Calculated properties

compound  space group  case  functional  remark  result
wurtzite ZnO  -  Ga–vacancy complex (Ga_Zn–V_O), N↑ − N↓ equivalent to 1 μB at q = +2 and 0 μB at q = +1  DD-r²SCAN  one charge is never the lowest (negative U); the pair isn't bound at some charges; such values missed their lab check  photoluminescence linewidth at 0 K for recombination of a conduction-band electron with the defect in charge state +2 0.36 eV
monoclinic Ga2O3  -  Li–H complex (Li_Ga–H_i), at the Ga site with 4 O neighbors (average distance 1.84 Å), spin moment 1 μB in the 0 charge state and 0 μB in the -1 charge state  HSE06 hybrid DFT  such values missed their lab check  photoluminescence linewidth at 0 K for recombination of a conduction-band electron with the defect in charge state 0 0.62 eV
cubic BN  F-43m  antisite N on the B sublattice (N_B), μ_tot(q = -1) = 1 μB, μ_tot(q = -2) = 0 μB, q = -1 in a metastable atomic configuration  HISS  such values missed their lab check  PL band width W(0 K) for hole capture by the -2 state 0.62 eV
4H-SiC  P63mc  F on C's site next to interstitial F, on the quasi-cubic site of C, net spin 1 μB at charge +1 and 0 μB at charge 0  HISS  such values missed their lab check  PL band width W(0 K) for hole capture by the 0 state 0.28 eV
MgO  Fm-3m  Ge on Mg's site, net spin 1 μB at charge +1 and 0 μB at charge 0  DD-r²SCAN  one charge is never the lowest (negative U); such values missed their lab check  photoluminescence linewidth at 0 K for recombination of a conduction-band electron with the defect in charge state +1 0.78 eV; PL band width W(0 K) for hole capture by the 0 state 0.72 eV
sinoite (Si2N2O)  -  Si-site vanadium, N↑ − N↓ equivalent to 1 μB at q = 0 and 2 μB at q = -1  r2SCAN meta-GGA  such values missed their lab check  photoluminescence linewidth at 0 K for recombination of a conduction-band electron with the defect in charge state 0 0.59 eV; PL band width W(0 K) for hole capture by the -1 state 0.59 eV
bixbyite In2O3  -  In-site Tc (Tc_In), at the In site with 6 O neighbors (average distance 2.19 Å), spin moment 1 μB in the +3 charge state and 2 μB in the +2 charge state  HSE06 hybrid DFT  such values missed their lab check  photoluminescence linewidth at 0 K for recombination of a conduction-band electron with the defect in charge state +3 0.51 eV
corundum (Al2O3)  -  Al-site Na (Na_Al), N↑ − N↓ equivalent to 1 μB at q = -1 and 0 μB at q = -2  DD-r²SCAN  such values missed their lab check  photoluminescence linewidth at 0 K for recombination of a conduction-band electron with the defect in charge state -1 0.86 eV; PL band width W(0 K) for hole capture by the -2 state 0.72 eV
rutile TiO2  P42/mnm  Ti-site Cu (Cu_Ti), N↑ − N↓ equivalent to 1 μB at q = -2 and 0 μB at q = -3  DD-r²SCAN  a lower electronic state was found; depends on the cell's size; the host also self-traps holes; such values missed their lab check  PL band width W(0 K) for hole capture by the -3 state 0.46 eV
bixbyite Y2O3  -  Y-site Ge (Ge_Y), at the Y site with 6 O neighbors (average distance 2.28 Å), spin moment 1 μB in the 0 charge state and 0 μB in the -1 charge state  HISS  one charge is never the lowest (negative U); one vibration describes it poorly; the host also self-traps holes; such values missed their lab check  PL band width W(0 K) for hole capture by the -1 state 0.38 eV
monoclinic ZrO2  -  O-site As (As_O), on O bonded to 3 Zr at 2.09 Å on average, magnetization 1 μB per cell at charge +6 and 0 μB per cell at charge +5, not the lowest-energy form at charge +6  DD-r²SCAN  it has rearranged away from the named sites; one charge is never the lowest (negative U); an unsure charge correction; such values missed their lab check  photoluminescence linewidth at 0 K for recombination of a conduction-band electron with the defect in charge state +6 0.63 eV
diamond cubic Si  -  As–Si complex (As_Si–Si_i), μ_tot(q = +2) = 1 μB, μ_tot(q = +1) = 0 μB, q = +1 in a metastable atomic configuration  r2SCAN meta-GGA  one charge is never the lowest (negative U); it has rearranged away from the named sites; the pair isn't bound at some charges; such values missed their lab check  photoluminescence linewidth at 0 K for recombination of a conduction-band electron with the defect in charge state +2 0.11 eV